Simulation summary

According to HSE, a (110)-oriented surface of tetragonal Fe-Co-Pd compound Fe<sub>3</sub>Co<sub>2</sub>Pd (P4/mmm) (t<sub>film</sub> = 7.7 Å) has a net magnetic moment of 2.25 μB per atom.
At the HSE level, Mn<sub>Hf</sub> in cotunnite hafnium oxide (1 out of 8) (remark: doubtful) shows a substitution energy of 6.94 eV.